DFT results

The (010) surface of BeHg4Te5 in Cm (8.9 Å film) was studied in GGA-PBEsol, where its ionization energy equals 5.0 eV.

Within r2SCAN meta-GGA, the (100) surface of CaBe2N2 in I4/mcm (8.3 Å film) is found to have an ionization energy of 5.1 eV.

The (100) surface of Zn$_2$CdTe$_3$ in No. 36 (13.1 Å film) was studied in r2SCAN meta-GGA, where its ionization energy equals 5.6 eV.

The (110) surface of FrInO2 in I-42d (6.7 Å film) was studied in MS-PBEl, where its ionization energy equals 4.2 eV.